SevenNet-l3i5 (machine-learned potential) run on HgZnSe2 (P3m1), at 1 GPa finished: lowest Γ-point phonon frequency excluding acoustic modes (imaginary reported as negative) = 32.39 cm⁻¹
MACE-MPA-0 (machine-learned potential) run on cubic FeTaSb (F-43m), same cell size and shape as VFeSb finished: lowest Γ-point phonon frequency excluding acoustic modes (imaginary reported as negative) = 161.4 cm⁻¹